Computed values

Crystal  Symmetry  System  Functional  Remark  (+1/0) charge transition level above the VBM [eV]
zinc-blende GeSi  F-43m  Pd on Si's site  G₀W₀@r2SCAN + r2SCAN relaxation energies  less sure for a partly filled d or f shell; not converged with the cell's size; not checked against measurements  0.35